DFT results

| Crystal | Symmetry | Case | Functional | Magnetic moment per atom [Bohr magnetons per atom] |
|---|---|---|---|---|
| InVSe4 | P2/m, No. 10 | 2D form, thickness 1 layer | DFT (PBE) | 0.09 |
| IrPtO4 | Cmmm | - | optB86b-vdW | 0.00 |